Simulation summary

We ran DFT-r2SCAN on an O atom (bonded to 2 Ga and 1 Zn; 2.58 Å from the defect) at an O vacancy (charge +2; the missing O was bonded to 2 In, 1 Ga and 1 Zn; nearest metals In at 2.3 Å, Zn at 2.5 Å, In at 3.0 Å, Ga at 3.3 Å and Ga at 3.4 Å) in a-InGaZnO4 (cooling rate 270 K/ps) (remark: such values missed their lab check; a learned potential made the glass; includes a lasting rearrangement of the glass) and found that its oxygen-17 quadrupolar coupling C_Q is 5.39 MHz and its ηQ is 0.21.